DFT results

Within DFT (r2SCAN), SrCdGa₃ in I-4m2 is found to have an atomic volume of 22.1 Å³ per atom.